DFT results

Formula & Case & Theory & Remark & Result \\
\hline
amorphous HfO2 with 6.7 OH per nm² & reaction O-H* + ZrCp(NMe2)3 → O-Zr(C5H5)(NMe2)2* + HNMe2 (ZrCp(NMe2)3 = (cyclopentadienyl)tris(dimethylamido)zirconium) at a full inhibitor layer of butanethiol (bound by BuSH + OH* → C4H9S* + H2O; 3.3 per nm²), 1.19 nm² cell, gas at 10 Pa & transition-state theory on ωB97M-V//r2SCAN+rVV10 & not checked against measurements; a surface atom is drawn up, over an unknown barrier; from a constrained structure, not a true saddle; one patch of a glass that a learned potential made; with estimated vibrations & log10 of the net rate per site in s⁻¹ at 150 °C, ignoring competing reactions -15.7; log10 of the net rate per site in s⁻¹ at 250 °C, ignoring competing reactions -13.7; log10 of the net rate per site in s⁻¹ at 350 °C, ignoring competing reactions -12.4 \\
Cu2O(100) slab with 5.6 bridge-bonded OH per nm² (native Cu oxide model) & reaction C2H5O* + H2O → EtOH + OH* at a full inhibitor layer of ethanol (bound by EtOH + OH* → C2H5O* + H2O; 5.6 per nm²), simulation cell cross-section 1.43 nm² & r2SCAN+rVV10 & - & ZPE correction to E_TS (reference: separated reactants) 0.06 eV \\